Computed values

When unstrained ZrO2 (phase not stated) is measured, the electronic permittivity is 4.8 (from refractive index squared), the refractive index is 2.14 (at 760 nm) and the size of the birefringence is 0.07. rutile-type ZrO2 [P42/mnm] (+0.5% (001) biaxial strain) was studied in DFT-PBEsol, where its lowest zone-center optical phonon frequency (negative if imaginary) equals 121.2 cm-1, its mean electronic dielectric constant ε∞ equals 5.141, its directionally averaged long-wavelength refractive index equals 2.267 and its ne − no equals 0.142.